DFT results

r²SCAN-L gives Ta5Mo (space group Cmmm) (at 8 GPa) a density of states within about 0.2 eV of the Fermi level of 1.100 states/eV per atom.